Calculated properties

HSE06 ΔSCF on r²SCAN+rVV10 geometries predicts that a B atom (bonded to 3 H, and to O of the surface) of intact adsorbed BH3 on a-HfO2 with OH coverage of 6.7 nm⁻² (0.84 nm⁻² coverage) (remark: its lab check passed, but had no case like this; one small patch, and a learned potential made the glass) has a B 1s core ionization energy (relative to the vacuum level of the surface with no adsorbate, calibrated using one experimental peak) of 193.88 eV.